{"formula": "Mo2H3", "sg": "P-3m1", "xc": "PBE", "total magnetic moment per atom [μB/atom]": 0.00}
{"formula": "LiMgZnGa", "sg": "F-43m", "xc": "r²SCAN", "total magnetic moment per atom [μB/atom]": 0.00}
{"formula": "orthorhombic germanium selenide", "xc": "r2SCAN+rVV10", "total magnetic moment per atom [μB/atom]": 0.00}
{"formula": "RbCu2RhBr6", "sg": "P-31m, no. 162", "xc": "r2SCAN+rVV10", "total magnetic moment per atom [μB/atom]": 0.00}
{"formula": "In6PbTe2", "sg": "I4mm, no. 107", "xc": "r²SCAN", "total magnetic moment per atom [μB/atom]": 0.00}
{"formula": "ThBe2C2", "sg": "P-3m1", "xc": "HSE06+D3", "total magnetic moment per atom [μB/atom]": 0.00}
{"formula": "Ca4Ga3Te", "sg": "Cmcm, no. 63", "xc": "PBE", "total magnetic moment per atom [μB/atom]": 0.00}
{"formula": "BaAl2Se4", "sg": "Cccm", "xc": "r²SCAN", "total magnetic moment per atom [μB/atom]": 0.00}